Crystal; Symmetry; System; Method; Remark; Result
CsKWO₂F₄; #8; (001) in-plane biaxial strain of +3%; DFT (r2SCAN); doubtful: two programs disagree under PBEsol; "lattice constant c 4.923 Å; shortest distance from O to its first shell of neighbours 1.785 Å; strain normal to the (001) plane -1.074 %"
tetragonal Ag₂CdI₄; #121; (100) in-plane biaxial strain of +1.2%; DFT (r2SCAN); -; "lattice constant c 12.86 Å; density 5.105 g/cm³; mean distance to the nearest neighbour 2.831 Å; shortest distance from Ag to its first shell of neighbours 2.849 Å; longest distance from Ag to its first shell of neighbours 2.852 Å; strain normal to the (100) plane -1.619 %"
Sn2GeC5; Pm; -; DFT (PBEsol); doubtful; lattice constant c 7.138 Å
SnTe; #156; -; r2SCAN+rVV10; doubtful: two programs disagree under rev-vdW-DF2; lattice constant c 4.699 Å
Ca3Zn2Ga; P4/mmm; +1% biaxial strain in the (100) plane; DFT (r2SCAN); -; "lattice constant c 11.21 Å; density 3.601 g/cm³; mean distance to the nearest neighbour 3.171 Å; shortest distance from Ga to its first shell of neighbours 3.176 Å; longest distance from Ga to its first shell of neighbours 3.176 Å; strain normal to the (100) plane -0.722 %"
YPd₅Te; #123; -; DFT (r2SCAN); doubtful: two programs disagree under PBEsol; lattice constant c 7.345 Å
BaSrSeSO₈; #156; (101̄0) in-plane biaxial strain of +1%; DFT (r2SCAN); -; "lattice constant c 8.117 Å; density 3.570 g/cm³; mean distance to the nearest neighbour 1.742 Å; shortest distance from Se to its first shell of neighbours 1.639 Å; longest distance from Se to its first shell of neighbours 1.641 Å; strain normal to the (10-10) plane -1.033 %"
YScInN₃; #156; (101̄0) in-plane biaxial strain of -0.75%; DFT (r2SCAN); -; "lattice constant c 7.959 Å; density 6.297 g/cm³; mean distance to the nearest neighbour 2.309 Å; shortest distance from In to its first shell of neighbours 2.323 Å; longest distance from In to its first shell of neighbours 2.377 Å; strain normal to the (10-10) plane 0.460 %"
Cs2AgF5; P4/mmm; -; DFT (r2SCAN); doubtful; lattice constant c 4.700 Å
CuGa₂AsS₂; #119; under uniaxial strain of -1% in the [100] direction; hybrid DFT (HSE06); -; "lattice constant c 16.45 Å; density 4.691 g/cm³; mean distance to the nearest neighbour 2.344 Å; shortest distance from S to its first shell of neighbours 2.329 Å; mean transverse strain 0.264 %"
CdZn₂In₂O₆; #160; (112̄0) in-plane biaxial strain of -3%; hybrid DFT (HSE06); -; "lattice constant c 41.88 Å; density 6.546 g/cm³; mean distance to the nearest neighbour 2.016 Å; shortest distance from O to its first shell of neighbours 1.914 Å; longest distance from O to its first shell of neighbours 2.161 Å; strain normal to the (11-20) plane 3.545 %"
VFeO₃; #146; -; DFT (PBEsol); doubtful; lattice constant c 13.73 Å